formula	space group	measured	method	remark	energy of formation [eV/atom]
NbRh2Al5	Cm	-	HSE06	-	-0.65
Cu2GeAs2	I-42d	-	LDA	-	0.27
Bi2O2Te	I4/mmm	-	rMS-RPBEl	doubtful: it includes the strain energy of another functional's geometry	-0.72
Ni6InSb	P4/mmm	-	r2SCAN	-	-0.09
VMo3Se7Te	P3m1	-	optB88-vdW	doubtful: it includes the strain energy of another functional's geometry	-0.58
Na3CrO4	I-42m	-	r2SCAN	-	-1.97
Pd5Al2	C2/c	-	WC	doubtful: it includes the strain energy of another functional's geometry	-0.69
Pt7AuSn	Imm2	-	MACE-MPA-0 (machine-learned potential)	-	-0.11
Nb4Fe4Ru4Al3Ga	P-43m	-	optB88-vdW	doubtful: it includes the strain energy of another functional's geometry	-0.49
MgAu2Ga	P6_3/mmc	-	SevenNet-l3i5 (machine-learned potential)	-	-0.43
BiSbTe	Pnma	-	TPSS	doubtful: it includes the strain energy of another functional's geometry	-0.09
Ga2CS	P-4m2	-	AM05	doubtful: it includes the strain energy of another functional's geometry	-0.13
Ag2Al3	P-3m1	-	PET-OMAD-S (machine-learned potential)	-	0.01
ScPt2Cd	P4/mmm	-	PBEsol	-	-0.78
Pt2CoPdNi4Si4	Amm2	-	PBEsol	-	-0.66
ScNiZnAl	F-43m	-	mBEEF	-	-0.52
Ta4Ir5Sb5	I-4	-	r2SCAN	-	-0.60
InAl2NAs2	P3m1	-	PET-OMat-S (machine-learned potential)	-	-0.19
CdLa2MnO6	R-3	-	HSE06	-	-2.53
TiSn3TeS7	Pm	-	HSE06+D3(BJ)	doubtful: it includes the strain energy of another functional's geometry	-0.71
Ni2Ru3	Immm	-	rev-vdW-DF2	doubtful: it includes the strain energy of another functional's geometry	0.13
Fe2Al3Ga	Fd-3m	-	HSE06	-	0.21
AuIn	P2_1/m	AuIn (phase not stated): formation enthalpy = -10.8 kcal/mol (298.15 K)	PET-MAD-S 1.6 (machine-learned potential)	-	-0.26
BiNbO4	C2/c	-	LAK	-	-2.42
WCoNi2Ge2	P4mm	-	PET-OMat-S (machine-learned potential)	-	0.03
Ta2CSeTe	P3m1	-	r²SCAN+D3(BJ)	-	-0.75
HfZrW4	F-43m	-	r2SCAN	-	-0.15
Zr2CdN	Cmcm	-	r2SCAN	-	-1.10
Y2MnS4	Fd-3m	-	LDA	-	-1.67
Zr3NbN	Pm-3m	-	RPA@r²SCAN	-	-0.70
VPtGe	P21/m	-	HSE06	-	-0.56
In4Ga3P6Sb	R3m	-	LDA	doubtful: it includes the strain energy of another functional's geometry	-0.22